an O vacancy near the interface of amorphous HfO2 on monolayer WSe2 (6.3 Å deep in the a-HfO2 layer measured from interface 1, bonded to 3 Hf) was studied in r²SCAN+rVV10 (remark: one site in one model; shallow levels aren't counted; a nearby site is lower; a lower state of another sort isn't counted; includes a wider rearrangement of the stack; a lower structure may be missing), where its energetically favored charge state across the whole bandgap of monolayer (ML) WSe2 equals 2 e.